DFT results

- TiRhZn [P-3m1], Hf substituting for Ti, 1 in 12: r2SCAN density of states within about 0.4 eV of the Fermi level 0.523 states/eV per atom
- HfVS$_2$Se$_2$, Sb-for-Se substitution (Sb$_{Se}$) (next to 2 Hf and 1 V) in a sheet, 1 in every 12 substituted: r2SCAN density of states within about 0.4 eV of the Fermi level 0.294 states/eV per atom, spin polarisation near the Fermi level 94.23 %, net spin moment of the cell 9 μB, largest spin moment on one atom 1.667 μB
- rhombohedral Ba$_3$Cu$_3$Si$_2$ [R$\bar{3}$m]: r2SCAN density of states within about 0.4 eV of the Fermi level 0.376 states/eV per atom
- hexagonal Sc$_3$Rh$_2$In$_3$ [P$\bar{6}$2m], Zn-for-In substitution (ZnIn), 1 in every 9 substituted: PBEsol density of states within about 0.4 eV of the Fermi level 0.621 states/eV per atom
- cubic V [Pm$\bar{3}$n]: HSE06 density of states within about 0.4 eV of the Fermi level 0.793 states/eV per atom
- tetragonal Ag$_5$Al$_3$ [I4mm], Li-for-Ag substitution (LiAg) (site 2 of 4), 5% Li doping: r2SCAN density of states within about 0.4 eV of the Fermi level 0.218 states/eV per atom
- Y2Ru4BCP2 [C2/m]: r2SCAN+SOC density of states within about 0.4 eV of the Fermi level 0.421 states/eV per atom, energy of mixing from YRu2CP and YRu2BP in the Cmcm structure -1.479 meV/atom
- tetragonal MoFePt$_{14}$ [P4/mmm]: HSE06 density of states within about 0.4 eV of the Fermi level 0.603 states/eV per atom, spin polarisation near the Fermi level -18.83 %, largest spin moment on one atom 3.835 μB
- tetragonal La$_2$Au$_4$InGa$_3$ [P$\bar{4}$m2], neutral native La interstitial (La$_{i}$), calculated in a cell of 30 atoms: PBEsol density of states within about 0.4 eV of the Fermi level 0.472 states/eV per atom
- cubic VF$_3$ [Pm$\bar{3}$m], neutral interstitial Cu (Cu$_{i}$), calculated in a cell of 32 atoms: r2SCAN-L density of states within about 0.4 eV of the Fermi level 0.602 states/eV per atom, spin polarisation near the Fermi level 99.05 %, net spin moment of the cell 17 μB, largest spin moment on one atom 1.975 μB
- Sr2PdAg3Sb4 [P-4m2], Ni substituting for Ag (5-fold site), 16.7% Ni: PBEsol density of states within about 0.4 eV of the Fermi level 0.368 states/eV per atom
- tetragonal MgHf$_{12}$In$_3$ [P4/mmm], Zr-for-Hf substitution (ZrHf) (site 4 of 5), 8.33% Zr doping: PBEsol density of states within about 0.4 eV of the Fermi level 0.834 states/eV per atom